DFT results

TiN(001)/m-ZrO₂(010)/TiN(001) stack with 5.5 extra O atoms per nm², La on Zr's site (2.8 Å into the monoclinic ZrO2(010) from the electrode's outer plane; nearest its centre are La at 0.0 Å, O at 2.2 Å and O at 2.3 Å) in a stack
functional: PBEsol on r²SCAN geometries
remark: atoms' shifts narrowly missed their lab check; one small model of the interface; includes a wider rearrangement of the stack
defect-induced initial-state ΔEB(O 1s) for one atom at a distance of 2.8 Å from the defect center: 0.05 eV
defect-induced initial-state ΔEB(O 1s) for one atom at a distance of 2.9 Å from the defect center: -0.45 eV
defect-induced initial-state ΔEB(N 1s) for one atom at a distance of 3.0 Å from the defect center: 0.06 eV
initial-state Ti 2p core-electron binding energy shift (ΔCEBE) induced by the defect on one atom lying 3.3 Å from its centre, the lower in value of 2 classes at that radius: -0.30 eV
change in Ti 2p binding energy on introducing the defect (initial-state model, single atom, higher in value of 2 kinds of site 3.3 Å from the defect centre): -0.04 eV
initial-state Zr 3d core-electron binding energy shift (ΔCEBE) induced by the defect on one atom lying 3.5 Å from its centre, the lower in value of 2 classes at that radius: -0.41 eV

surface reaction Si₃H₈(ads) + F(ads) → SiH₃SiH₂SiH₂(ads) + HF(ads) on Si-terminated C49 TiSi₂(021) (a < c < b setting)
functional: harmonic transition-state theory on optB88-vdW//rev-vdW-DF2
remark: the same calculation in rev-vdW-DF2 missed its lab check on barriers; the surface itself rearranges; a lower path, on which other bonds change too, may exist; a much lower path may exist
300 °C reverse rate constant per site at unit coverages, log10(k/s⁻¹): 0.5